Calculated properties

r2SCAN+rVV10 gives InAs(100) [F4̄3m] on top of Sr₄As₂O(110) [I4/mmm] a work of separation of 1.01 J/m², a shortest distance across of 2.24 Å and an interface dipole of 2.62 eV.